Task: estimate the r2SCAN meta-GGA result for FeO2Br in C2/m, #12 (lattice parameters set to FeO2I values).
Answer: magnetization M 0.00 μB per atom

Task: estimate the r2SCAN meta-GGA result for FeCo2Pt5 in Imma.
Answer: magnetization M 1.20 μB per atom

Q: What does HSE06 hybrid DFT give for Na2UBr6 in Fm-3m?
A: The magnetization M is 0.22 μB per atom.

Q: What does DFT (PBEsol) give for Cr2Sr3N8 in R-3m, #166?
A: The magnetization M is 0.41 μB per atom.

Q: What does HSE06 hybrid DFT give for In2AgSn2Co3 in R3m, #160 (remark: doubtful: the cell isn't fully relaxed)?
A: The magnetization M is 0.72 μB per atom.

Q: What does MVS give for SnGaIr2Fe4 in P-4m2, #115 (lattice parameters set to Fe4Ir2GaGe values)?
A: The magnetization M is 1.46 μB per atom.

Q: What does r2SCAN meta-GGA give for CuMn3 in Pmmn, #59 (remark: doubtful)?
A: The magnetization M is 0.76 μB per atom.

Task: estimate the DFT (PBEsol) result for zinc-blende MnTe (+1.5% (111) biaxial strain).
Answer: magnetization M 2.45 μB per atom

Task: estimate the AM05 result for Co3PdNi4 in C2/m.
Answer: magnetization M 1.00 μB per atom

Task: estimate the HSE03 result for NiIrFeTa in Pmmm, #47.
Answer: magnetization M 0.49 μB per atom

Task: estimate the DFT (PBEsol) result for AlNi3U2 in P6_3/mmc, #194 (+2.4% uniaxial deformation along [11-20], cell otherwise fixed).
Answer: magnetization M 0.41 μB per atom

Task: estimate the DFT (PBEsol) result for CrW2ZrC4 in R3m, #160.
Answer: magnetization M 0.16 μB per atom